First-principles data

Formula  Symmetry  System  Method  Zero-phonon line for electron capture in charge state +1 [eV]  Franck–Condon shift for electron capture at charge +1 [eV]  Average phonon energy for electron capture in charge state +1 [meV]  Lower limit of the Huang-Rhys parameter for electron capture at q = +1  Classical energy barrier to non-radiative electron capture by the defect in charge state +1 [eV]  Free-to-bound emission peak (radiative electron capture, initial q = +1) [eV]
Cu2 Mg1 S1 Si1 Te3  #8  P_Si defect  r²SCAN+rVV10 with HSE06 band edges  0.93  0.19  24  7.7  0.73  0.74